Calculated properties

Rh6CrReAs8 (space group Cm); PBEsol+DMFT; largest paramagnetic-state d-shell local moment at long times 1.596 μ_B; max. d-shell μ_inst 2.456 μ_B; QP mass enhancement 2.355
M-type GdTaO4 (space group C2/c), Pt_Ta, substitution level 1/4; DFT-PBEsol; substitution energy E_sub 10.14 eV
SiC (space group R3m), ultrathin sheet, 3-layer stack; rVV10; electron band mass 0.44 mₑ
Pd3Pb2Se2 (space group R-3m); DFT-HSE06; N(E) within ~0.4 eV of E_F 0.274 states/eV per atom
HfWN (space group P3m1), neutral Hf vacancy, 27-atom cell, from the pure elements; DFT-PBEsol; E_form 3.32 eV
ordered Ba0.75Ca0.25O (space group Pm-3m); rigid-ion Morse (force field); cell volume per atom 19.2 Å³/atom
CsRbMgSn (space group Amm2), As_Sn (site 1 of 2), substitution level 1/8; DFT-r2SCAN; unit cell dimension a 6.685 angstrom; unit-cell parameter b 11.77 angstrom; unit cell dimension c 9.144 angstrom; mean dopant-site bond length (CN = 2) 2.594 angstrom; relative change in volume per atom -1.969 %
SrBeF4 (space group P2_1/c), Cu_Be, substitution level 1/8; DFT-HSE06; substitution energy E_sub 5.72 eV
Nb4W5 (space group I4/mmm), (100) surface, d_slab = 4.8 Å; DFT (LDA); calculated bandgap 0.00 eV
chalcopyrite MgSiAs2 (space group I-42d), Mn_Si, substitution level 1/8; DFT-PBEsol; calculated gap between the highest occupied and lowest unoccupied levels 0.000 eV
MnFe2Co8Ni (space group Cmm2), (010) surface, 10.5 Å film; DFT-HSE06; work function φ 4.08 eV
NiIn2 (space group Fddd), (010) surface, d_slab = 11.7 Å; r2SCAN+rVV10; work function φ 4.14 eV
La2AgP2O (space group C2/m); DFT-HSE06; calculated maximum bandgap in the neighbourhood of the Fermi energy 0.591 eV; calculated gap between the highest occupied and lowest unoccupied levels 0.591 eV
Y4RuIr2 (space group R-3m), neutral H interstitial, 28-atom cell, from the pure elements; PET-OMat-S (machine-learned potential); E_form -0.56 eV
Sr2In3GaS8 (space group P222); DFT-r2SCAN; strong optical absorption onset E_onset at 10 μm⁻¹ 3.573 eV; optical reflectivity at a wavelength of 589 nm 18.07 %; real refractive index (589 nm) 2.479; k at 589 nm 0.000; real refractive index (193 nm) 2.489; k at 193 nm 1.875
IrRh4Al5 (space group P4/mmm), neutral Al vacancy (site 3 of 3), 40-atom cell; HSE12s; N(E) within ~0.4 eV of E_F 0.138 states/eV per atom
Y2NiAl4Si2 (space group I4/mmm), neutral Ni_Si, 36 atoms per supercell; DFT-PBEsol (remark: doubtful: it relaxed to a cell whose proportions differ from the given one's by over 8%); N(E) within ~0.4 eV of E_F 0.358 states/eV per atom
Al5NP3As (space group Imm2); PET-OMat-S (machine-learned potential); lowest zone-centre optic mode frequency (negative when imaginary) 85.58 cm^-1
L12-ordered CoPt3, (111) surface, d_slab = 4.4 Å; DFT-PBEsol; surface formation energy 1.95 J/m2
Y2NiGe3 (space group P6/mmm), Fe substituting for Ni, 1 in 4; DFT-PBEsol; substitution energy E_sub 1.13 eV
CrPd14Ga (space group P4/mmm), neutral Cr_Pd (site 2 of 5), 32 atoms per supercell; DFT-PBEsol; N(E) within ~0.4 eV of E_F 1.225 states/eV per atom; spin polarisation near the Fermi level 21.59 %; largest single-site spin moment (m_max) 2.933 μ_B
Co2Al3 (space group I4/mmm), (001) surface, 14.1 Å film; HISS; calculated bandgap 0.00 eV
Ba2Rh (space group P-3m1); DFT-HSE06 (remark: doubtful); N(E) within ~0.2 eV of E_F 0.533 states/eV per atom
Y3CuO (space group Cmcm), (100) surface, d_slab = 7.1 Å; DFT (LDA) (remark: doubtful: it includes the strain energy of another functional's geometry); surface formation energy 1.42 J/m2